DFT results

With DFT (PBEsol), we obtain for the (100) surface of YCrO3 (Pnma) (8.3 Å film) (remark: not the ground state) an ionization potential of 3.91 eV.
With HSE06@PBE, we obtain for a free-standing 2D crystal of ZnPS3 (C2/m) (2 layers thick) an ionization potential of 6.71 eV.